DFT (LDA) gives NbS₃Se₅W₃ (Pm, no. 6) ((001) plane strained biaxially by +3.6%) a density of states within about 0.4 eV of the Fermi energy of 0.240 states/eV per atom.
DFT-PBEsol predicts that cubic BaO₃Sn (remark: doubtful) has a hole effective mass (harmonic mean over directions) of 0.943 mₑ.
As measured, ZnO (phase not stated) has a density of 5.68 g/cm³ (single crystal, hexagonal, class 6mm). DFT-PBEsol predicts that ZnO (R3m) has a theoretical density of 5.740 g/cm3, an average nearest-neighbour interatomic distance of 1.969 Å, a lattice constant a of 3.221 Å, a cell parameter along the c axis of 39.29 Å and an average distance from the O site to its 4 nearest neighbors of 1.970 Å.
DFT-PBE predicts that CdGe₂O₇Sn (C2, no. 5) ((001) plane strained biaxially by -0.8%) has a computed band gap of 2.03 eV.